Simulation summary

crystal & case & functional & remark & transition level above valence band of amorphous InGaZn4O7 (0/-2) [eV] \\
\hline
interstitial O near the a-Al$_{2}$O$_{3}$/a-InGaZn$_{4}$O$_{7}$ interface & 6.7 Å into amorphous InGaZn$_{4}$O$_{7}$ from interface 1, bonded to 2 O at charge +2 and to 1 Ga + 1 In + 2 Zn at charge -2 & TASK & one site in one model; the glass itself may hold the carrier; the same calculation in HSE06 missed its lab check & 0.47 \\